Computed values

- BeAs2 (space group P21/c), (100) surface, 8.4 Å film: PET-OMat-S (machine-learned potential) surface energy 0.49 J/m2